- (11-20)-oriented Y3C surface (R-3m), thickness t = 5.3 Å: hybrid DFT (HSE06) (remark: doubtful: it includes the strain energy of another functional's geometry) surface energy 1.23 J/m²
- c-Zr3N4 (I-43d): DFT (LDA) calculated widest gap near the Fermi level 0.573 eV, calculated gap between filled and empty levels 0.573 eV [lab value: band gap 1.6 eV (cubic Th3P4 type, direct; spectroscopy combined with theory, soft X-ray spectroscopy)]
- TaV3Pt8Ni4 (I222): MACE-MPA-0 (machine-learned potential) volume 14.1 Å³ per atom
- ordered Hf0.5Zr2Ti0.5Si2 (P4/m), neutral Zr monovacancy (VZr), supercell size: 30 atoms: DFT (r2SCAN) mean outward shift of the defect site's first shell of neighbours -0.023 Å, largest shift of a host atom 0.055 Å
- V2FePt3 (Cmmm): PET-OMat-S (machine-learned potential) (remark: not the ground state) shear modulus (Hill average) 119.6 GPa, Young's modulus (Hill average) 278.1 GPa, Poisson's ratio (Hill average) 0.162, longitudinal speed of sound in a polycrystal 4.494 km/s, transverse speed of sound in a polycrystal 2.853 km/s, elastic Debye temperature 387.6 K
- Nb2Mo2O11 (R-3m): MACE-MPA-0+D3(BJ) (machine-learned potential) (remark: without LO-TO splitting) top optical phonon 983 cm⁻¹
- ordered Sn0.4Ge0.6 (Cm): DFT (r2SCAN) density of states within about 0.4 eV of the Fermi level 0.044 states/eV per atom
- (001)-oriented CuZn2P2O8 surface (P-1), thickness t = 18.4 Å: r²SCAN+D3(BJ) ionization potential 7.54 eV